Simulation summary

## MgTi₃N (Pm3̄m)
HSE06 hybrid DFT results
computed energy gap: 0.0 eV

## In₃Ga₂As₄P (R3m)
PET-OMAD-S (machine-learned potential) results
elastic modulus C44: 25.44 GPa
isotropic Poisson ratio (VRH): 0.286
estimated Vickers hardness (empirical correlation): 4.438 GPa
polycrystalline longitudinal elastic wave velocity v_l: 4.301 km/s
transverse sound velocity v_t of the polycrystalline aggregate: 2.354 km/s
Θ_D (elastic): 265.5 K

## double perovskite La₂FeCoO₆ (R3̄)
SevenNet-l3i5 (machine-learned potential) results
remark: without LO-TO splitting
highest optical phonon frequency at Γ: 486 cm⁻¹

## InB3P2As2 (Cm)
PBEsol+D3(BJ) results
near-Fermi-level density of states (DOS, window half-width ≈ 0.2 eV): 0.038 states/eV per atom